Calculated properties

HSE06 predicts that tetragonal Cu₆TaO₈ (I422) has a size of the largest magnetic moment inside any copper atomic sphere of 0.63 Bohr magnetons.
r²SCAN predicts that tetragonal YCo₄B₄ (P4₂/n) has an average volume per atom of 10.0 Å^3/atom.
r²SCAN shifted to the HSE06 gap predicts that Ag2HfF8 (P-3m1) has a direct absorption onset at α = 1 μm⁻¹ of 2.78 eV, a calculated E_onset − Eg of 0.03 eV, a direct absorption onset at α = 10 μm⁻¹ of 2.79 eV, a direct optical absorption coefficient α at λ = 589 nm of 0.00 per μm and a theoretical maximum power conversion efficiency of a 0.5 μm thick solar cell from direct absorption of 7.3 %.
r²SCAN gives hexagonal BaZn₃ (P6₃/mmc) a volume-specific absorption cross-section σ_abs/V of a small sphere in H₂O (400–700 nm) of 15 μm²/μm³ and a volume-specific absorption cross-section σ_abs/V of a small sphere in H₂O (700–1350 nm) of 4.5 μm²/μm³.